Computed values

SevenNet-l3i5 (machine-learned potential) predicts that a neutral H interstitial in Ta2PdS6 (C2/m) (27-atom cell, from the pure elements) (remark: doubtful: it includes the strain energy of another functional's geometry) has a formation enthalpy of 0.3 eV.